Simulation summary

Q: What does transition-state theory on rev-vdW-DF2//r2SCAN+rVV10 give for MoCl5 adsorbed on bare Cu(100) (1.01 nm² cell) (remark: this method missed its lab check on desorption)?
A: The Arrhenius Ea for molecular desorption at 250 °C is 3.07 eV, the log10[k_des,mol (s⁻¹)] at 150 °C is -19.1, the log10[k_des,mol (s⁻¹)] at 250 °C is -12.1, the log10[k_des,mol (s⁻¹)] at 350 °C is -7.4 and the log10[k_des,mol (s⁻¹)] at 450 °C is -4.0.

Task: estimate the transition-state theory on optB88-vdW//r2SCAN+rVV10 result for MoO2Cl2 adsorbed on a full inhibitor layer of butanethiol (bound by BuSH → C4H9S* + ½ H2; 6.1 per nm²), less one molecule per cell, on clean (110) facet of W (1.48 nm² slab cell, gas phase at 10 Pa) (remark: not checked against measurements; it binds more strongly between the inhibitors; the adsorbed precursor is ionized, so this holds only at about one per cell; the reference layer relaxed to a lower form; with estimated vibrations).
Answer: log10(equilibrium coverage) of the molecularly adsorbed species at 400 °C, as a fraction of sites and with reactions neglected -5.3

Task: estimate the transition-state theory on rev-vdW-DF2//r2SCAN+rVV10 result for HfCl4 adsorbed on a full inhibitor layer of (dimethylamino)trimethylsilane (bound by SiMe3(NMe2) + H* → SiC3H9* + C2H7N; 3.3 per nm²), less one molecule per cell, on Si₀.₅Ge₀.₅(100):OH,H with OH on Si and H on Ge in each dimer, alternating sides along the row (1.22 nm² slab cell, gas phase at 10 Pa) (remark: not checked against measurements; one random arrangement of the alloy; with estimated vibrations).
Answer: log10(equilibrium coverage) of the molecularly adsorbed species at 250 °C, as a fraction of sites and with reactions neglected -5.3

Q: What does transition-state theory on rev-vdW-DF2//r2SCAN+rVV10 give for the reaction MoH2(PhEt)* + H2 → MoH3(PhEt·H)* on Si(100)-(2×1), with one H on each dimer atom, carrying the product of Mo(PhEt)2 → Mo(PhEt)* + PhEt (with further changes of bonds) (1.18 nm² slab cell, gas phase at 10 Pa) (remark: not checked against measurements; a lower path may exist; the precursor's own reaction is doubtful)?
A: The Arrhenius activation energy for reaction from the adsorbed state (250 °C) is 1.50 eV, the log10 of the rate constant from the adsorbed state in s⁻¹ at 250 °C is -3.9, the log10(k_rev/s⁻¹) at 250 °C is 3.9 and the lg(rf / s⁻¹) per site, reverse reaction excluded, T = 250 °C is -12.2.

Task: estimate the transition-state theory on HSE06-D3(BJ)//r2SCAN+rVV10 result for the reaction HfCl4 → HfCl3* + Cl* (opening one of the surface's Si-O bonds) on α-cristobalite SiO₂(101) slab terminated with OCH₃ at 4.9 groups/nm² (1.63 nm² slab cell, gas phase at 10 Pa) (remark: r2SCAN+rVV10 missed its lab check on sticking probabilities; a higher saddle may lie on the way; with estimated vibrations).
Answer: log10 of the rate constant from the adsorbed state in s⁻¹ at 250 °C -5.8

Task: estimate the r2SCAN+rVV10 result for the reaction 2 PC8H18O3* → P2C16H34O5* + H2O* at a full inhibitor layer of octylphosphonic acid (bound by OctPO3H2 → PC8H18O3* + ½ H2; 5.7 per nm²) on bare Ru(0001) (1.57 nm² cell) (remark: the reference surface relaxed to a lower form).
Answer: QTAIM charge of the reacting Ru atom at the transition state 0.15 e, QTAIM charge of the reacting P atom at the transition state 3.19 e and QTAIM charge of the reacting O atom at the transition state -1.22 e

Q: What does r2SCAN+rVV10 give for the reaction [C5H8N]* + Ru(tmm)(CO)3 → [C5H8N]Ru(tmm)(CO)2* + CO (Ru(tmm)(CO)3 = tricarbonyl(trimethylenemethane)ruthenium) at a full inhibitor layer of pentanenitrile (bound by BuCN → C5H8N* + ½ H2; 2.8 per nm²), less one molecule per cell, on clean TiN(100) surface (lateral cell area: 1.78 nm²) (remark: not checked against measurements; a higher saddle may lie on the way; an unconfirmed saddle)?
A: The ΔE‡ relative to the separated reactants is 1.01 eV and the reaction barrier from the adsorbed state is 2.41 eV.

Q: What does transition-state theory on optB88-vdW//r2SCAN+rVV10 (no better than guessing on published processes) give for the initial uptake of tricarbonyl(2,3-dimethylbutadiene)ruthenium with no inhibitor on bare cubic TaN(100), distorted versus methylated amorphous SiO2 (a model of SiOCH), with 2.8 Si-CH3 and 1.4 OH per nm² (precursor at 10 Pa) (remark: r2SCAN+rVV10 missed its lab check on sticking probabilities; first steps on ideal surfaces, not a film's selectivity; one patch of a glass that a learned potential made; the slab may have a lower form; this approach missed its lab check on selectivity; uptake on SiOCH may be too low; uptake on TaN(100) may be too high)?
A: The decimal log of the ratio of uptake rates on TaN(100) and on SiOCH at 150 °C is 10.5.

Task: estimate the r2SCAN+rVV10 result for the reaction O-H* + Ru(tmm)(CO)3 → O-Ru(CO)3(tmm·H)* (Ru(tmm)(CO)3 = tricarbonyl(trimethylenemethane)ruthenium) at a full inhibitor layer of aniline (bound by aniline + OH* → C6H6N* + H2O; 2.7 per nm²) on amorphous MoO3 with 4.1 OH per nm² (a model of molybdenum's native oxide) (1.46 nm² cell) (remark: not checked against measurements; a structure isn't fully relaxed; a surface atom is drawn up, over an unknown barrier; one patch of a glass that a learned potential made).
Answer: E(adsorbed products) − E(separated reactants) 0.10 eV

Q: What does rev-vdW-DF2//r2SCAN+rVV10 give for the reaction O-[C5H13O2Si]* + HfCl4 → O-HfCl3* + [C5H13O2Si]Cl at a full inhibitor layer of trimethoxy(propyl)silane (bound by Si(nPr)(OMe)3 + H* → SiC5H13O2* + CH4O; 2.0 per nm²), less one molecule per cell, on amorphous WO₃ surface bearing 4.1 OH groups per square nanometer, a model of the native oxide on W metal (lateral cell area: 1.46 nm²) (remark: not checked against measurements; one patch of a glass that a learned potential made; the by-product is still bonded)?
A: The relative energy of the intermediate still holding the byproduct (separated reactants = 0) is 0.98 eV.

Q: What does transition-state theory on optB88-vdW//r2SCAN+rVV10 give for the reaction O-H* + HfCpCl3 → O-HfCl3* + CpH (HfCpCl3 = trichloro(cyclopentadienyl)hafnium) on disordered RuO2 layer on Ru(0001), with 3.8 OH per nm² (a model of ruthenium's native oxide) (1.57 nm² cell, gas at 10 Pa) (remark: r2SCAN+rVV10 missed its lab check on sticking probabilities; a structure isn't fully relaxed; its electronic state is in doubt; one patch of a glass that a learned potential made)?
A: The log10(k_rev/s⁻¹) at 250 °C is 8.3 and the log10 of the reactive sticking probability at 250 °C is 0.0.

Task: estimate the optB88-vdW//r2SCAN+rVV10 result for Mo(CO)6 adsorbed on a full inhibitor layer of octylphosphonic acid (bound by OctPO3H2 + NH2* → PC8H18O3* + NH3; 4.3 per nm²), less one molecule per cell, on amorphous Si₃N₄ film surface with NH₂ and NH site densities of 4.3 and 4.3 nm⁻², respectively (lateral cell area: 1.16 nm²) (remark: not checked against measurements; one patch of a glass that a learned potential made; the reference layer relaxed to a lower form; the slab has a lower form).
Answer: non-dissociative adsorption energy (negative if bound) -0.66 eV

Task: estimate the transition-state theory on HSE06-D3(BJ)//r2SCAN+rVV10 result for the reaction SiMe2(NMe2)2 → SiMe2(NMe2)* + NMe2* (SiMe2(NMe2)2 = bis(dimethylamino)dimethylsilane) on model of the native oxide film on cobalt, wurtzite CoO(0001) with bridging OH at a surface density of 5.7 nm⁻² (1.40 nm² slab cell, gas phase at 10 Pa) (remark: r2SCAN+rVV10 missed its lab check on sticking probabilities; includes a rearrangement of the surface; the product can fall back, so it assumes a further step that takes 1 s).
Answer: base-10 logarithm of the per-site net rate in s⁻¹ at 150 °C, assuming no competing reactions -1.9, base-10 logarithm of the per-site net rate in s⁻¹ at 250 °C, assuming no competing reactions -3.5, base-10 logarithm of the per-site net rate in s⁻¹ at 350 °C, assuming no competing reactions -5.2 and base-10 logarithm of the per-site net rate in s⁻¹ at 450 °C, assuming no competing reactions -6.5

Q: What does rev-vdW-DF2//r2SCAN+rVV10 give for the reaction Hf(NMe2)4 → C8H23HfN4* + H* (by C-H scission; Hf(NMe2)4 = tetrakis(dimethylamido)hafnium) on bare Rh(111) (0.99 nm² cell) (remark: r2SCAN+rVV10 missed its lab check on barriers; crowded by its periodic images; its electronic state is in doubt; r2SCAN+rVV10's magnetism here may be an artefact)?
A: The reaction barrier from the adsorbed state is 0.43 eV and the ΔE‡ relative to the separated reactants is -2.85 eV.

Q: What does transition-state theory on rev-vdW-DF2//r2SCAN+rVV10 give for the reaction MoF6 → MoF6* (between the inhibitors) at a full inhibitor layer of trimethoxy(propyl)silane (bound by Si(nPr)(OMe)3 → SiC5H13O2* + CH2O* + ½ H2; 2.0 per nm²) on bare Mo(110) (1.54 nm² cell, gas at 10 Pa) (remark: not checked against measurements; from a constrained structure, not a true saddle; the top may be a constrained point on the way into the layer; with estimated vibrations)?
A: The log10 of the reactive sticking probability at 400 °C is 0.0.

Q: What does transition-state theory on ωB97M-V//r2SCAN+rVV10 give for the reaction O-H* + Hf(NMe2)4 → O-Hf(NMe2)3* + HNMe2 (Hf(NMe2)4 = tetrakis(dimethylamido)hafnium) at a full inhibitor layer of butanoic acid (bound by nPrCOOH + OH* → C4H7O2* + H2O; 5.0 per nm²), less one molecule per cell, on amorphous HfO2 with 6.7 OH per nm² (1.19 nm² cell, gas at 10 Pa) (remark: not checked against measurements; a surface atom is drawn up, over an unknown barrier; an unconfirmed saddle; one patch of a glass that a learned potential made; the top may be a constrained point on the way into the layer; with estimated vibrations)?
A: The Arrhenius activation energy for reaction from the adsorbed state (250 °C) is 1.21 eV, the log10 of the rate constant from the adsorbed state in s⁻¹ at 250 °C is -2.4, the log10(k_rev/s⁻¹) at 250 °C is 3.7 and the log10 of the reactive sticking probability at 250 °C is -13.0.

Q: What does transition-state theory on r2SCAN+rVV10 give for methoxo(methyl)bis(methylcyclopentadienyl)hafnium adsorbed on amorphous Si₂N₂O slab bearing NH₂ (1.7 nm⁻²), OH (3.4 nm⁻²) and NH (3.4 nm⁻²) (1.18 nm² slab cell, gas phase at 10 Pa) (remark: not checked against measurements; one patch of a glass that a learned potential made; the slab has a lower form)?
A: The log10(equilibrium coverage) of the molecularly adsorbed species at 250 °C, as a fraction of sites and with reactions neglected is -4.9.

Task: estimate the transition-state theory on rev-vdW-DF2//r2SCAN+rVV10 result for the reaction O-H* + WOCl4 → O-WOCl3* + HCl at a full inhibitor layer of (dimethylamino)trimethylsilane (bound by SiMe3(NMe2) + H* → SiC3H9* + C2H7N; 2.7 per nm²), less one molecule per cell, on amorphous Al2O3 with 7.2 OH per nm² (1.11 nm² cell, gas at 10 Pa) (remark: not checked against measurements; one patch of a glass that a learned potential made; the slab has a lower form; with estimated vibrations).
Answer: base-10 logarithm of the per-site net rate in s⁻¹ at 250 °C, assuming no competing reactions 4.1, base-10 logarithm of the per-site net rate in s⁻¹ at 400 °C, assuming no competing reactions 3.7 and base-10 logarithm of the per-site net rate in s⁻¹ at 550 °C, assuming no competing reactions 3.1

Q: What does optB88-vdW//r2SCAN+rVV10 give for the reaction Mo(PhEt)2 → Mo(PhEt)* + PhEt (Mo(PhEt)2 = bis(ethylbenzene)molybdenum) on a-InGaZnO₄ with a surface OH coverage of 6.9 per nm² (lateral cell area: 1.16 nm²) (remark: not checked against measurements; one patch of a glass that a learned potential made; the slab has a lower form)?
A: The E(adsorbed products) − E(separated reactants) is -1.15 eV, the E(separated products) − E(separated reactants) is -0.44 eV, the overall reaction energy, separated reactants to separated products (annealed surface) is -0.59 eV and the energy required to desorb the gaseous product is 0.71 eV.

Task: estimate the transition-state theory on rev-vdW-DF2//r2SCAN+rVV10 result for the reaction Ru(tmm)(CO)3 → RuC7H6O3* (in which the surface's O-H bond parts; Ru(tmm)(CO)3 = tricarbonyl(trimethylenemethane)ruthenium) at a full inhibitor layer of butanethiol (bound by BuSH + OH* → C4H9S* + H2O; 5.8 per nm²) on hydroxylated (0001) surface of hexagonal La₂O₃ with 10.0 OH groups per nm² (1.20 nm² slab cell, gas phase at 10 Pa) (remark: not checked against measurements; from a constrained structure, not a true saddle; the slab has a lower form; the surface has many forms, and lower ones may exist; with estimated vibrations).
Answer: Arrhenius activation energy for reaction from the adsorbed state (250 °C) 5.91 eV, log10 of the rate constant from the adsorbed state in s⁻¹ at 250 °C -44.7 and log10 of the reactive sticking probability at 250 °C -60.7

Task: estimate the transition-state theory on optB88-vdW//r2SCAN+rVV10 result for the reaction O-H* + MoF6 → O-MoF5* + HF (with that O pulled off the surface in the product's settled form) on ZnO(0001) (wurtzite, hydroxylated, bridging OH 5.6/nm²) (1.08 nm² slab cell, gas phase at 10 Pa) (remark: r2SCAN+rVV10 missed its lab check on sticking probabilities; includes a rearrangement of the surface; the polar slab has an unscreened field; the saddle may be that of another motion).
Answer: Arrhenius activation energy for reaction from the adsorbed state (250 °C) 0.92 eV and log10 of the rate constant from the adsorbed state in s⁻¹ at 250 °C 6.9

Task: estimate the transition-state theory on HSE06-D3(BJ)//r2SCAN+rVV10 result for the reaction Mo(NtBu)2(NMe2)* + H2 → MoH(NtBu)2* + HNMe2 on hydroxylated monoclinic ZrO2(-111), with 4.5 bridging OH per nm², carrying the product of O-H* + Mo(NtBu)2(NMe2)2 → O-Mo(NtBu)2(NMe2)* + HNMe2 (1.33 nm² cell, gas at 10 Pa) (remark: not checked against measurements).
Answer: base-10 logarithm of the per-site net rate in s⁻¹ at 150 °C, assuming no competing reactions -17.4, base-10 logarithm of the per-site net rate in s⁻¹ at 250 °C, assuming no competing reactions -13.6, base-10 logarithm of the per-site net rate in s⁻¹ at 350 °C, assuming no competing reactions -11.0 and base-10 logarithm of the per-site net rate in s⁻¹ at 450 °C, assuming no competing reactions -9.1

Task: estimate the rev-vdW-DF2//r2SCAN+rVV10 result for the reaction Ru(PhEt)(Et-chd) → Ru(PhEt)* + Et-chd* (Ru(PhEt)(Et-chd) = (1-ethyl-1,4-cyclohexadiene)(ethylbenzene)ruthenium) on bare Co(0001) (1.47 nm² cell) (remark: r2SCAN+rVV10 missed its lab check on barriers; from a constrained structure, not a true saddle).
Answer: ΔE‡ relative to the separated reactants -0.66 eV